- Ta2CoNi2 in I4/mmm: DFT (r2SCAN) compression modulus 226 GPa
- MgAuGa in F-43m: DFT (r2SCAN) compression modulus 80 GPa
- triclinic NaLi(N₃)₂ in P-1: DFT (r2SCAN) compression modulus 32 GPa
- PbSb2O6-type calcium metaantimonate in P-31m: DFT (r2SCAN) compression modulus 110 GPa
- hexagonal VRu₃ in P6₃/mmc: DFT (r2SCAN) compression modulus 293 GPa
- monoclinic KNaTiO₃ in C2/c: DFT (r2SCAN) compression modulus 67 GPa
- rhombohedral Pa₂IrAs in R-3m: DFT (r2SCAN) compression modulus 123 GPa
- hexagonal WIrB₄ in P-6m2: DFT (r2SCAN) compression modulus 316 GPa